Computed values

Calculations on cubic SbK3 [Fm-3m] with GW (G0W0 from PBE) yield a calculated band gap Eg of 1.41 eV. Measurements on it find a band gap of 1.4 eV (cubic, p-type).

Calculations on YScAl2N4 [Pmm2] (-4.5% uniaxial strain along [100], other dimensions held) with r2SCAN+rVV10 yield an electron effective mass m* of 0.35 m_0.

With PET-MAD-S 1.6+D3(BJ) (machine-learned potential), we obtain for γ-gallium(II) selenide [R3m] a lowest zone-centre optic mode frequency (negative when imaginary) of 58.09 1/cm.

Calculations on trinickel aluminide [P-3m1] with r2SCAN (remark: doubtful) yield a density of electronic states g(E) within roughly 0.4 eV on either side of the Fermi level of 0.992 states/eV per atom.